Computed values

Formula, Space group, Case, Method, Remark, Result
MgBi, -, "(11-20) film, about 9 Å thick, with Pb for the outermost Mg", r2SCAN+D3(BJ), doubtful, vacuum work function 3.64 eV
SiGe3N4O2, No. 1, -, DFT-PBE, -, formation energy -0.80 eV per atom